Calculated properties

| compound | symmetry | functional | remark | formation energy referenced to the Pm-3m phases of Ca3NSb and Sr3NSb [meV per atom] |
|---|---|---|---|---|
| SrCa2NSb | P4/mmm | DFT-PBE | doubtful: the cell and its end members may not have kept one structure | 18.58 |